First-principles data

H at an interstitial site in amorphous In-Ga-Sn oxide (In:Ga:Sn = 4:1:1 at. ratio), 155-atom model no. 2 | r2SCAN meta-GGA (remark: a learned potential made the glass; not checked against measurements; the RPA puts such levels lower in energy) | (+1/-1) CTL below the CBM (minimum-energy site for each charge, hydridic H only at -1): -1.31 eV | depth of the thermodynamic transition level ε(+1/-1) below the CBM, using the most stable site for each charge: -0.78 eV
a C dangling bond (backed by three Si) with added F near the interface of SiO2 on the polar faces of 4H-SiC (model 3), 0.9 Å into the 4H-SiC from interface 2, the C face, (000-1), of 4H-SiC against SiO2 | HISS (remark: one site in one model; the site was built around H, so may be tight; a lower structure may be missing; not checked against measurements) | F binding energy at fixed charge state q = 0 (free-atom reference, positive = bound): 3.55 eV | F binding energy E_b (vs. free atom, positive = bound, E_F at the 4H-SiC VBM): 3.55 eV | E_b vs. free F atom (E_F = E_v + E_g/2 in 4H-SiC, > 0 if bound): 3.55 eV | binding energy with respect to free atomic fluorine for a Fermi level at the 4H-SiC conduction-band edge (positive means favourable): 2.10 eV
short-circuited TiN(111)/Hf0.5Zr0.5O2(001)/TiN(111) capacitor with a polar Pca2_1 film and Ti-terminated electrodes, 8 cation planes thick, ordered alloy, rock-salt TiN strained to fit the film, abrupt single-domain model, polarization counted from cubic fluorite, with Hf in place of all the outermost cations at its top interface | PBEsol on r2SCAN+rVV10 geometries (remark: not checked against measurements; such voltages were far off in lab checks, mostly with the wrong sign) | built-in bias from the top-minus-bottom electron barrier difference at zero electric displacement: 0.25 V
Si, Au substitutional paired with a Ge substitutional (AuSi–GeSi), charge 0, spin 3/2, about C3v symmetry, nucleus: Si with 3 Si at 2.34 Å and 1 Au at 2.42 Å, 2.42 Å from the atom with the most spin, mean of 3 alike | PBEsol on HSE06 geometries (remark: the ground state is unsure; the isotropic part lacks core polarization) | A_iso(²⁹Si): -26.2 MHz | anisotropic ²⁹Si hyperfine constant b (A∥ = a + 2b): -8.84 MHz
silanol-terminated SiO2 (α-cristobalite, (101) face) with 4.9 single ≡Si–OH sites per nm², C atom (in C3H7Cl2HfO; bonded to 3 H and C; one of 2 alike) of the adsorbed product of the step O-HfCl3* + iPrOH → O-HfCl2(OiPr)* + HCl (earlier: HfCl4 binds at O-H and loses Cl as HCl), at a coverage of 0.61/nm² | PBEsol ΔSCF on r2SCAN+rVV10 geometries (remark: not checked against measurements; the product may have lower forms) | C 1s CLS referenced to C bonded to 3 H and C in the free iPrOH molecule, mean of 2 such atoms: -0.68 eV
AlN, Tc substitutional on Al (TcAl), spin-polarized, total moment 1 μB at charge state +1 and 0 μB at charge state 0 | DD-r2SCAN (remark: such values missed their lab check) | photoluminescence linewidth at 0 K for recombination of a conduction-band electron with the defect in charge state +1: 0.51 eV | photoluminescence linewidth at 0 K for recombination of a valence-band hole with the defect in charge state 0: 0.51 eV
bare β-Si3N4(0001), surface Si atom (bonded to 3 N, and to Xe of the adsorbate; 0.4 Å below the adsorbate-free surface's top heavy atom) beside reacted XeF2 (split into Xe (on Si) and 2 × F (on Si)), coverage 0.67 per nm² | HSE06 ΔSCF on r2SCAN+rVV10 geometries (remark: its lab check passed, but had no case like this; the surface is metastable, as it has a lower form; other products may be lower; less sure, as electrons probably drifted into a level that the hole pulls down) | Si 2p3/2 binding energy (referenced to the vacuum level of the adsorbate-free surface, calibrated to one measured line): 107.39 eV | ΔBE(Si 2p3/2) vs. the substrate peak: 0.58 eV
AlI3 adsorbate on the CoAl(110) slab with mixed Al–Co termination and a pre-existing adlayer of 6.6 CO units per nm², slab cell with a surface area of 0.91 nm² | rev-vdW-DF2 (remark: this method missed its lab check on clean surfaces) | adsorption energy ΔE_ads (exothermic negative): -1.43 eV
single Br atom on free-standing 1H-MoS2 (monolayer), two S vacancies, one per face, at the shortest possible distance | transition-state theory on RPBE-D3(0) on r2SCAN+rVV10 geometries (remark: not checked against measurements; bonds of the sheet break open; new bonds form within the sheet; the atom probably desorbs more easily than it passes; rough, by a factor of ten or more; no tunnelling) | lg(k_cross/s⁻¹) for the barrier through the sheet (from the landing site, 25 °C): -55.9 | lg(k_cross/s⁻¹) for the barrier through the sheet (from the landing site, 400 °C): -17.8
cubic RuSi in Pm-3m, #221, vacancy-assisted Pd migration, occupying the Ru lattice site, associated with a missing Ru atom | r2SCAN meta-GGA (remark: not checked against measurements; an upper bound; activation energies built on it missed their lab check) | 3D migration barrier: 3.95 eV | peak energy of the highest impurity–vacancy exchange step, measured from the most strongly bound impurity–vacancy pair: 2.24 eV
V_Si near the interface of HfO2 over SiO2 on Si0.75Ge0.25(001) biaxially strained to Si, 1.6 Å into the Si0.75Ge0.25 from interface 4, the lower (001) face of Si0.75Ge0.25 against SiO2, at a site bonded to 4 Si, Fermi level at the VBM of Si0.75Ge0.25, against Si | HSE06 hybrid DFT (remark: one site in one model; the defect moves or rebonds away from this site; includes a wider rearrangement of the stack; not checked against measurements) | ΔE_f, charge state +1: 2.88 eV
baddeleyite (ZrO2), C substitutional on O paired with a Sc substitutional on Zr (CO–ScZr), charge 0, spin 1/2, on the O site with 3 Zr at a mean 2.09 Å, about C1 symmetry, nucleus: Sc with 6 O at 2.07 to 2.26 Å and 1 C at 2.30 Å, part of the defect, 2.3 Å from the atom with the most spin | HSE06 hybrid DFT (remark: not checked against measurements; this charge is never the stable one) | ⁴⁵Sc quadrupolar coupling constant C_Q: 16.3 MHz | η_Q: 0.85
surface decomposition of CH3NCH* to CH3NC* + H* on the Si termination of Mo5Si3(110) | harmonic transition-state theory on r2SCAN+rVV10//rev-vdW-DF2 (remark: the same calculation in rev-vdW-DF2 missed its lab check on barriers; the barrier may be too low, as DFT didn't follow the whole path; a much lower path may exist) | log10 of the forward rate constant in s⁻¹ at 200 °C: 1.8 | log10 of the forward rate constant in s⁻¹ at 300 °C: 4.1 | log10 of the forward rate constant in s⁻¹ at 400 °C: 5.8 | log10 of the reverse reaction rate per site in s⁻¹ at unit coverages and 300 °C: 5.1
Pd2Al3 in P-3m1 | PBEsol on rescaled r2SCAN geometries (remark: not checked against measurements) | area-normalised bulk conductance in the ballistic limit ([1-100] direction, 300 K): 0.570 ×10¹⁵ S/m²
Cu(P(CH3)3)(acac) adsorbed on Al-terminated θ-CuAl2(001) precovered with 16.4 H per nm², 1.83 nm² cell, acac: acetylacetonate | rev-vdW-DF2 (remark: this method missed its lab check on clean surfaces; the surface itself rearranges; a bond is so stretched that an adsorbate may be little more than its pieces; the layer rearranges into a higher form than its reference, and a lower one may exist; an adsorbed state may be short-lived; it may split as it lands; may include a further rebuilding of the surface; the clean surface was searched harder than the layer) | change in adsorbate binding energy from the clean surface (positive = weakened, negative = strengthened): 1.67 eV
hexagonal Ti2AlN in P63/mmc, #194, B(i) migration, highest saddle point for diffusion in the (001) plane, B coordinated by 3 Al and 2 Ti | r2SCAN meta-GGA | Bader charge on B: -2.30 e | V_Bader(B): 18.3 Å³
In2O3 with an amorphous structure, In atom (neighbours O at 1.99, 2.08, 2.11, 2.23 and 2.36 Å; nearest metal In at 3.24 Å; 2.27 Å from the defect) at an O vacancy (charge +2; the missing O was bonded to 3 In; nearest metals In at 2.3 Å, In at 2.3 Å, In at 2.6 Å, In at 3.0 Å and In at 3.5 Å) | LAK ΔSCF on r2SCAN geometries (remark: not checked against measurements; a learned potential made the glass; includes a lasting rearrangement of the glass; without the cell's charged background, about 0.2 eV higher per unit of positive charge) | ΔE_B(In 3d) with respect to the pristine-film In average: 0.15 eV
hexagonal La2O3 in P-3m1, #164, Y substitutional on La paired with the O self-interstitial (Y(La)–O(i)), most favourable atomic arrangement for each defect charge | HSE06 hybrid DFT (remark: not checked against measurements) | relaxation volume (charge state +2, electron reservoir at the VBM): 16.1 Å³ | relaxation volume at charge +2, Fermi level at the bottom of the conduction band: 17.8 Å³ | strain derivative of the defect formation energy, dE_f/dε, for biaxial tension in the (001) plane, q = +2, E_F at the VBM: -125 meV/% | rate of change of the formation energy with uniaxial-stress tensile strain along [100], q = +2, Fermi energy at the valence band edge, lowest value over orientations: -38 meV/% | strain coefficient of the formation energy (tension positive) for uniaxial loading along [100] with free lateral relaxation, most positive over orientations, charge +2, Fermi level at E_V: -13 meV/%
amorphous InGaZnO4 (cooled at 3 K/ps), O atom (neighbours Ga at 1.85 Å (which has 4 O), Zn at 1.90 Å (4 O), Zn at 2.07 Å (5 O)), defect-free, quenched sample 5, 1 eV broadening, energy scale calibrated to ZnO's measured peak | r2SCAN with half a core hole (remark: such values missed their lab check; a learned potential made the glass) | E_onset (O K-edge, σ = 0.25 Mb): 532.26 eV | O K-edge XAS centroid (528–548 eV): 538.79 eV | position of the 1st of 3 absorption peaks at the O K edge: 535.0 eV | energy position of oxygen K-edge XANES peak 2 of 3: 540.5 eV | O K-edge absorption peak energy (3rd of 3 peaks): 545.4 eV
gaseous ScH(NMe2)2⁺, doublet, cation of: bis(dimethylamido)hydridoscandium | ωB97X-D3(BJ) | Sc–H distance (center to ligand): 1.806 Å | smallest scandium–nitrogen internuclear separation (central atom to ligand): 1.899 Å | longest Sc–N distance from the central atom to a ligand: 2.235 Å | smallest H–Sc–N valence angle: 113 degrees | largest angle subtended at Sc by H and N: 123 degrees | N–Sc–N valence angle: 124 degrees
Na-doped ZnTe (F-43m, 2.8×10²⁰ cm⁻³, 1.56% of Zn sites substituted), periodic doping, neutral charge state, lattice vectors held at pristine r2SCAN+rVV10 values, SOC off | TASK on r2SCAN geometries (remark: not checked against measurements) | hole Fermi energy measured down from the top of the valence band: 0.095 eV | E_C − E_F: 2.700 eV
interstitial H near the interface of amorphous Y2O3 on amorphous SiO2, 3.8 Å into the amorphous Y2O3 from interface 1, bonded to 1 O at charge +2, bonded to 3 Y at charge -1, Fermi level at the VBM of amorphous Y2O3, against H2 molecules | HSE06 hybrid DFT (remark: one site in one model; includes a wider rearrangement of the stack; a charge may be bound only by the small cell; its depth differs with its charge; not checked against measurements) | ΔE_f, charge state +2: -4.00 eV
amorphous Ga-Zn mixed oxide with a molar Ga-to-Zn ratio of 1:2, Ga atom (with a share of the trapped electrons; neighbours O at 1.84, 1.88 and 2.14 Å; nearest metal Ga at 2.56 Å; 1.49 Å from the defect) at an O vacancy holding one H (charge -1; as H on metal; the missing O was bonded to 3 Ga; nearest metals Ga at 1.5 Å, Ga at 1.9 Å, Ga at 2.0 Å, Zn at 2.5 Å and Zn at 3.4 Å) | r2SCAN meta-GGA (remark: such values missed their lab check; a learned potential made the glass; it may ionize in a larger cell; metals trap two of the electrons, and in HSE06 such forms are almost never as stable as charge +1) | C_Q (e²qQ/h) of ⁷¹Ga: 36.9 MHz | asymmetry parameter η of the electric field gradient tensor: 0.56
aqueous conversion of [Fe(C6H12NO4)(H2O)2]²⁺ (distorted octahedral, sextet, ligand bound by 2 alcohol OH, 1 amine N and 1 carboxyl O, protonated at coordinated alcohol O ×2) to [Fe(C6H13NO4)(OH)(H2O)4]²⁺ (octahedral, sextet, ligand bound by 1 carboxyl O, protonated at alcohol O ×2 and amine N), balanced by liquid water; ligand, in any protonation state: bicinate | ωB97M-V/SMD//B3LYP-D4 with no outer waters (remark: not checked against measurements) | ΔG⦵ at 25 °C: 8.5 kJ/mol